Simulation summary

Q: What does r2SCAN meta-GGA give for gallium on the tin site (GaSn) (9-fold site) in Ca<sub>3</sub>Ni<sub>2</sub>Sn<sub>4</sub> (space group C2/m, monoclinic) (1 out of 16)?
A: The density of states N(E) averaged over approximately E<sub>F</sub> ± 0.4 eV is 0.487 states/eV per atom.

Q: What does r2SCAN+D3(BJ) give for Zr<sub>2</sub>PdGe<sub>2</sub> (space group C2/m, monoclinic)?
A: The density of states N(E) averaged over approximately E<sub>F</sub> ± 0.4 eV is 0.446 states/eV per atom.

Q: What does r2SCAN+rVV10 give for ruthenium on the rhodium site (RuRh) in RhCo<sub>4</sub> (space group P-6m2, hexagonal) (16.7% Ru doping)?
A: The density of states N(E) averaged over approximately E<sub>F</sub> ± 0.4 eV is 0.879 states/eV per atom, the spin polarization around the Fermi energy is -51.80 %, the total spin moment per cell is 47.56 μB and the largest on-site spin moment is 2.080 μB.

Task: estimate the vdW-DF result for BaOs<sub>4</sub>Sb<sub>12</sub> skutterudite.
Answer: density of states N(E) averaged over approximately E<sub>F</sub> ± 0.4 eV 0.739 states/eV per atom

Q: What does BEEF-vdW give for La5TaNbO12 (space group C2)?
A: The density of states N(E) averaged over approximately E<sub>F</sub> ± 0.4 eV is 0.113 states/eV per atom.

Task: estimate the HSE06 hybrid DFT result for iridium on the rhodium site (IrRh) (5-fold site) in HfRh<sub>6</sub>Si<sub>4</sub> (space group P-6m2, hexagonal) (1 out of 18).
Answer: density of states N(E) averaged over approximately E<sub>F</sub> ± 0.4 eV 0.269 states/eV per atom

Q: What does HSE06 hybrid DFT give for MnPd<sub>4</sub>Cu<sub>2</sub>Ni<sub>2</sub> (space group Imm2, orthorhombic)?
A: The density of states N(E) averaged over approximately E<sub>F</sub> ± 0.4 eV is 0.249 states/eV per atom, the spin polarization around the Fermi energy is -14.57 % and the largest on-site spin moment is 4.183 μB.

Task: estimate the MS-PBEl result for Pd substituting for Si in Heusler MnCo2Si (space group Fm-3m) (1 in 8).
Answer: density of states N(E) averaged over approximately E<sub>F</sub> ± 0.4 eV 0.427 states/eV per atom, spin polarization around the Fermi energy 37.78 %, total spin moment per cell 41.68 μB and largest on-site spin moment 3.173 μB

Task: estimate the GGA-PBEsol result for Hf2TiVMo8 (space group P-4m2).
Answer: density of states N(E) averaged over approximately E<sub>F</sub> ± 0.4 eV 0.740 states/eV per atom and ΔH<sub>mix</sub> relative to TiV<sub>3</sub>Mo<sub>8</sub> (P-4m2) and Hf<sub>3</sub>TiMo<sub>8</sub> (P-4m2) 0.799 meV/atom

Q: What does r2SCAN meta-GGA give for a neutral silicon vacancy defect (VSi) in SrMgPt<sub>2</sub>Si<sub>2</sub> (space group P-3m1, trigonal) (54-atom host supercell)?
A: The density of states N(E) averaged over approximately E<sub>F</sub> ± 0.4 eV is 0.365 states/eV per atom.

Task: estimate the r2SCAN meta-GGA result for Ta<sub>5</sub>Ru<sub>6</sub>Ni (space group Immm, orthorhombic).
Answer: density of states N(E) averaged over approximately E<sub>F</sub> ± 0.4 eV 0.624 states/eV per atom

Q: What does r2SCAN meta-GGA give for silicon on the tellurium site (SiTe) (next to 2 Cu and 2 Ge) in Cu<sub>2</sub>GeTe<sub>3</sub> (space group Cm, monoclinic) (1 out of 15)?
A: The density of states N(E) averaged over approximately E<sub>F</sub> ± 0.4 eV is 0.256 states/eV per atom.